Simulation summary

PET-OMAD-S (machine-learned potential) predicts that BaMgAl3 (space group I-4m2) has a C$_{44}$ of 40.08 GPa, a VRH Poisson's ratio of 0.216, a longitudinal wave speed c$_{L}$ in a polycrystal of 5.155 km/s, a shear sound speed (polycrystalline) of 3.102 km/s and a θ$_{D}$^el of 351.9 K.

PET-OMat-S (machine-learned potential) gives HfFeGa5 (space group P4/mmm) a C$_{44}$ of 59.73 GPa, a VRH Poisson's ratio of 0.282, a longitudinal wave speed c$_{L}$ in a polycrystal of 4.631 km/s, a shear sound speed (polycrystalline) of 2.553 km/s and a θ$_{D}$^el of 334.6 K.